According to r²SCAN, Sr2VO4F [Pc, #7] has a mass per unit volume of 4.13 g/cm3, a formation energy with respect to competing phases of 56 meV per atom and an E_coh per atom of 5.86 eV per atom.
According to r²SCAN, SrSnAs [P4/nmm] has a mass per unit volume of 5.14 g/cm3, an E_coh per atom of 3.53 eV per atom and a DOS at the Fermi level of 0.294 per eV per atom.